Calculated properties

1. gaseous Ga(OAc), name: (acetato)gallium: ωB97M-V//ωB97X-D3(BJ) (remark: not checked against measurements; more diffuse functions might bind the anion more; the ion is at best metastable) adiabatic electron affinity (EA_a) -0.05 eV, negative-ion vertical detachment energy 0.13 eV
2. gaseous SiMe2(OPh), name: dimethyl(phenoxo)silicon: ωB97M-V//ωB97X-D3(BJ) (remark: not checked against measurements) adiabatic electron affinity (EA_a) 1.44 eV
3. gaseous SeO2Cl2, name: dichlorodioxoselenium: PBE0-D3(BJ)//ωB97X-D3(BJ) (remark: this method's mean absolute error is over its lab check's limit) adiabatic electron affinity (EA_a) 3.65 eV
4. gaseous FeCp2, name: bis(cyclopentadienyl)iron: ωB97M-V//ωB97X-D3(BJ) (remark: not checked against measurements; the ion is at best metastable) adiabatic electron affinity (EA_a) -0.01 eV, negative-ion vertical detachment energy 0.77 eV
5. gaseous W(tBu)Cl5, name: (tert-butyl)pentachlorotungsten: ωB97M-V//ωB97X-D3(BJ) (remark: not checked against measurements; far from the other functionals) adiabatic electron affinity (EA_a) 3.94 eV, negative-ion vertical detachment energy 4.15 eV
6. gaseous AlBr2(C2H4), name: dibromo(ethylene)aluminium: ωB97M-V//ωB97X-D3(BJ) (remark: not checked against measurements) adiabatic electron affinity (EA_a) 2.22 eV
7. gaseous MnI2, name: manganese diiodide: ωB97M-V//ωB97X-D3(BJ) (remark: not checked against measurements) adiabatic electron affinity (EA_a) 1.83 eV
8. gaseous LiF, name: lithium fluoride: B2GP-PLYP-D3(BJ)//ωB97X-D3(BJ) adiabatic electron affinity (EA_a) 0.36 eV
9. gaseous BO, name: boron monoxide: PBE0-D3(BJ)//ωB97X-D3(BJ) (remark: this method's mean absolute error is over its lab check's limit) adiabatic electron affinity (EA_a) 2.41 eV
10. gaseous AlMe2(NiPr2), name: (diisopropylamido)dimethylaluminium: B2GP-PLYP-D3(BJ)//ωB97X-D3(BJ) (remark: not checked against measurements; the ion is at best metastable) adiabatic electron affinity (EA_a) -0.28 eV, negative-ion vertical detachment energy 0.42 eV
11. gaseous SiCpH3, name: (cyclopentadienyl)silane: ωB97M-V//ωB97X-D3(BJ) (remark: not checked against measurements; the ion is at best metastable) adiabatic electron affinity (EA_a) -0.62 eV, negative-ion vertical detachment energy 1.54 eV
12. gaseous CF3CH2OH, name: 2,2,2-trifluoroethanol: PBE0-D3(BJ)//ωB97X-D3(BJ) (remark: not checked against measurements; the ion is at best metastable) adiabatic electron affinity (optimised anion fragmented but still loosely held together) -0.16 eV, vertical photodetachment energy of the anion (loosely associated fragments) 4.31 eV
13. gaseous BMe(NCO), name: (isocyanato)(methyl)boron: ωB97M-V//ωB97X-D3(BJ) (remark: not checked against measurements) adiabatic electron affinity (EA_a) 0.61 eV
14. gaseous B(SMe)2, name: bis(methanethiolato)boron: ωB97M-V//ωB97X-D3(BJ) (remark: not checked against measurements) adiabatic electron affinity (EA_a) 1.02 eV
15. gaseous Co(PF3)2, name: bis(trifluorophosphine)cobalt: B2GP-PLYP-D3(BJ)//ωB97X-D3(BJ) (remark: not checked against measurements; spin-contaminated; an electronic state is unsure; a ground state's spin is unsure) adiabatic electron affinity (EA_a) 1.74 eV
16. gaseous OCH2CF3, name: 2,2,2-trifluoroethoxyl radical: r²SCAN-D4//ωB97X-D3(BJ) (remark: this method's mean absolute error is over its lab check's limit) adiabatic electron affinity (EA_a) 2.36 eV
17. gaseous OEt, name: ethoxyl radical: ωB97M-V//ωB97X-D3(BJ) (remark: a structure keeps a stray imaginary mode) adiabatic electron affinity (EA_a) 1.55 eV
18. gaseous Sn(SiCl3)Cl2, name: dichloro(trichlorosilyl)tin: ωB97M-V//ωB97X-D3(BJ) (remark: not checked against measurements) adiabatic electron affinity (EA_a) 3.90 eV
19. gaseous Me2SO2, name: dimethyl sulfone: CCSD(T)//ωB97X-D3(BJ) (remark: not checked against measurements; the ion is at best metastable; a dipole-bound anion wouldn't show in this basis) adiabatic electron affinity (optimised anion fragmented but still loosely held together) -0.40 eV
20. gaseous RhBr4, name: rhodium tetrabromide: r²SCAN-D4//ωB97X-D3(BJ) (remark: not checked against measurements; a ground state's spin is unsure) adiabatic electron affinity (EA_a) 4.21 eV, negative-ion vertical detachment energy 4.33 eV
21. gaseous BCl2(OMe), name: dichloro(methoxy)borane: r²SCAN-D4//ωB97X-D3(BJ) (remark: not checked against measurements; the ion is at best metastable) adiabatic electron affinity (EA_a) -0.11 eV, negative-ion vertical detachment energy 1.72 eV
22. gaseous Ru(MeCp)H, name: hydrido(methylcyclopentadienyl)ruthenium: PBE0-D3(BJ)//ωB97X-D3(BJ) (remark: not checked against measurements; a ground state's spin is unsure) adiabatic electron affinity (EA_a) 0.51 eV, negative-ion vertical detachment energy 0.74 eV
23. gaseous C6H5Cl, name: chlorobenzene: ωB97M-V//ωB97X-D3(BJ) (remark: not checked against measurements; the ion is at best metastable) EA_ad (anion greatly elongated) -0.36 eV, vertical detachment energy of the anion (strongly elongated geometry) 2.47 eV
24. gaseous SiMe(NC4H8), name: methyl(pyrrolidino)silicon: ωB97M-V//ωB97X-D3(BJ) (remark: not checked against measurements; more diffuse functions might bind the anion more; the ion is at best metastable) adiabatic electron affinity (EA_a) -0.22 eV, negative-ion vertical detachment energy 0.08 eV